Computed values

SnGeSi (1 0 0) (space group Ima2), 8.2 Å film with H-terminated surfaces by r2SCAN => ionization potential 4.63 eV
VBiC$_2$ (space group P6$_3$mc), sheet, layer number N = 1 by optB86b-vdW (remark: doubtful) => ionization potential 6.04 eV
diamond cubic Si (space group Fd-3m), (001) surface, 13.7 Å film, hydrogen-capped by vdW-DF-cx => ionization potential 4.97 eV
CuPt-ordered In$_{0.5}$Ga$_{0.5}$Sb (11-20), 4.5-Å-thick slab by PBE+D3 => ionization potential 4.89 eV
alpha-Sb$_2$Te$_3$, sheet, 3-layer by r²SCAN+D3(BJ) => ionization potential 4.73 eV
Ga2AlAs2Sb (space group I-4m2), (100) surface, 6.3 Å film by PBE+D3(BJ) => ionization potential 4.78 eV
ordered Al$_{0.75}$Ga$_{0.25}$Te$_{0.25}$Se$_{0.25}$S$_{0.5}$, sheet by PBEsol (remark: doubtful) => ionization potential 5.00 eV
Ca$_2$NH (10-10) (space group P-3m1), 6.0-Å-thick slab by HSE06@PBE => ionization potential 4.25 eV
BN (space group F-43m), (110) surface, 7.7 Å film by HSE06@PBE => ionization potential 7.51 eV
GeSb$_2$Se$_4$, neutral Se monovacancy (site 2 of 4) in a sheet, supercell of 28 atoms by r2SCAN (remark: doubtful) => ionization potential 4.88 eV
PdLi$_2$O$_2$ (0 1 0) (space group Immm), 7.6-Å-thick slab by AM05 => ionization potential 4.07 eV
tetragonal WO$_3$ (1 0 0) (space group P4/ncc), 10.5-Å-thick slab by r2SCAN => ionization potential 8.97 eV
ZnSeO$_4$ (0 0 1) (space group P2/c), 4.8-Å-thick slab by PBE (remark: doubtful: the cells may differ in a second way, such as a distortion that only some of them made, so their differences needn't come from the stated change) => ionization potential 8.21 eV
GeSi$_2$N$_4$ (0 1 0) (space group P2$_1$/m), 5.9-Å-thick slab by PBE+D3(BJ) => ionization potential 6.11 eV
ordered Hf$_{0.5}$Zr$_{0.5}$C (10-10) (space group R-3m), 3.8-Å-thick slab by PBEsol => ionization potential 3.64 eV
Al5P3As2 (space group R3m), (11-20) surface, 7.9 Å film by PBEsol => ionization potential 5.60 eV